First-principles data

crystal & space group & system & functional & remark & result \\
\hline
Pd$_2$NiAu & No. 166 & (11$\bar{2}$0) surface, d$_{slab}$ = 9.6 Å & DFT (PBEsol) & doubtful & spin polarization around the Fermi energy -71.01 % \\
GeP & R-3m & sheet, 2 layers & HISS & - & electron affinity (EA) 4.43 eV \\
Ir$_2$Co & No. 12 & (100) surface, d$_{slab}$ = 4.7 Å & PBEsol+DMFT & - & computed energy gap 0.00 eV \\
YHfIr$_2$ & No. 71 & - & hybrid DFT (HSE06) & - & computed energy gap 0.00 eV \\